Calculated properties

Within r²SCAN, NaAlSe2 (I4/mcm) is found to have a bulk modulus of 32 GPa.
Ba3O (Cmme, orthorhombic) was studied in r²SCAN (remark: the magnetic order is undecided), where its largest atomic moment equals 0.13 μB and its magnetisation equals 0.02 T.